Computed values

[r2SCAN+rVV10] a Se vacancy with added F near the interface of amorphous Al2O3 on monolayer WSe2, 1.6 Å into the monolayer WSe2 from interface 1 (remark: one site in one model; a metastable level in HSE06; the same calculation in HSE06 missed its lab check): transition level above valence band of monolayer WSe2 (+1/0) = 0.71 eV